r2SCAN with spin–orbit coupling predicts that Ti2CrAg (P4/mmm) has a magnetic anisotropy constant of -0.073 MJ/m³ and a magnetic anisotropy energy of -0.029 meV per magnetic atom. DFT-r2SCAN predicts that the 197Au Mössbauer spectrum of Ta4AuC3 (P63/mmc, no. 194) has a quadrupole splitting (Au) of -4.08 mm/s, a field gradient Vzz (Au) of -38.5 ×10²¹ V/m² and a field gradient's asymmetry (Au) of 0.00. DFT-r2SCAN predicts that SrCa2Ge6 (P6/mmm, no. 191) has a daylight through a 10 nm film of 39 %. r2SCAN with spin–orbit coupling gives Ti2Nb (I4/mmm, no. 139) an orbital moments (spins along c, Ti) of -0.024 μB and an orbital moments (spins along a, Ti) of -0.023 μB. r2SCAN+rVV10 predicts that Rb3CaCe3S8 (R-3m, no. 166) has a band centre from the Fermi level (filled shells, S 3p) of -2.26 eV. DFT-r2SCAN gives LaY2Mg (P4mm, no. 99) a mean Bader basin volume (La) of 35.9 Å³, a mean Bader basin volume (Y) of 30.6 Å³ and a mean Bader basin volume (Mg) of 30.8 Å³. r2SCAN+rVV10 predicts that the 197Au Mössbauer spectrum of Y6AuBi2 (P-62m, no. 189) has a quadrupole splitting (Au) of 1.48 mm/s, a field gradient Vzz (Au) of 13.9 ×10²¹ V/m² and a field gradient's asymmetry (Au) of 0.00. DFT-r2SCAN predicts that the LuNb–a-SiO2 interface (remark: a learned potential made the glass) has a unrelaxed work of separation of 2.486 J/m². DFT-r2SCAN gives CuAgAu2 (P4/mmm, no. 123) a field gradient Vzz (Au) of 5.77 ×10²¹ V/m², a field gradient's asymmetry (Au) of 0.00, a quadrupole coupling size (Au) of 76.3 MHz and a highest NQR line (Au) of 38.2 MHz. DFT-r2SCAN predicts that Sr6Ga2Sn (Immm) has an energy of formation of -0.4 eV per atom. DFT-r2SCAN predicts that SrRuTeO6 (P312, no. 149) has a rms displacement along one axis at 298 K (Sr) of 0.089 Å, a rms displacement along one axis at 298 K (Ru) of 0.070 Å, a rms displacement along one axis at 298 K (Te) of 0.070 Å and a rms displacement along one axis at 298 K (O) of 0.093 Å. DFT-r2SCAN gives Pd2Cu2AgAu2 (C2/m) a field gradient Vzz (Au) of -5.76 ×10²¹ V/m² and a field gradient's asymmetry (Au) of 0.24. DFT-r2SCAN gives Y8IrCu2 (C2/m, no. 12) a field gradient Vzz (Ir) of 11.1 ×10²¹ V/m², a field gradient's asymmetry (Ir) of 0.49, a quadrupole coupling size (Ir) of 219 MHz and a highest NQR line (Ir) of 114 MHz. DFT-HSE06 gives a Ni substitutional on Bi (Ni(Bi)) in Bi2Se3 (bismuth selenide) (C2/m, no. 12) (site 4i at 0.02 0 0.29) a transition level above valence band (0/-1) of 0.10 eV and a transition level below conduction band (0/-1) of 0.74 eV. HSE06 with spin–orbit coupling predicts that conduction electrons in Ba2Ca2Bi2Se (I4/mmm, no. 139) has a highest power factor over relaxation time (600 K) of 8.5 ×10¹⁰ W/(m K² s) and a highest power factor over relaxation time (900 K) of 20 ×10¹⁰ W/(m K² s). HSE06 with spin–orbit coupling gives free holes in RhBr3 (rhodium(III) bromide) (C2/m, no. 12) a Seebeck coefficient at 600 K (doping 1e+18 per cm³) of 764 μV/K, a Seebeck coefficient at 600 K (doping 1e+19 per cm³) of 566 μV/K, a Seebeck coefficient at 600 K (doping 1e+20 per cm³) of 368 μV/K and a Seebeck coefficient at 600 K (doping 1e+21 per cm³) of 176 μV/K.